Calculated properties

- aluminium nitride, Al-site Ta, charge 0, spin 1, about C3v symmetry, nucleus: N with 4 Al at 1.92 to 1.97 Å and 1 Ta at 2.65 Å, 2.65 Å from the atom with the most spin: hybrid DFT (HSE06) ¹⁴N HFC principal value Aii (lowest in magnitude) -0.27 MHz, ¹⁴N A-tensor eigenvalue of intermediate magnitude -0.27 MHz, ¹⁴N HFC tensor principal value of greatest magnitude -1.60 MHz, core contribution to A_iso(¹⁴N) -0.15 MHz
- β-trisilicon tetranitride, Si-site Re, charge +2, spin 1/2, about Cs symmetry, nucleus: N with 2 Si at 1.79 Å and 1 Re at 1.87 Å, 1.87 Å from the atom with the most spin: hybrid DFT (HSE06) ¹⁴N HFC principal value Aii (lowest in magnitude) -4.29 MHz, ¹⁴N A-tensor eigenvalue of intermediate magnitude -4.47 MHz, ¹⁴N HFC tensor principal value of greatest magnitude 23.4 MHz, core contribution to A_iso(¹⁴N) -8.82 MHz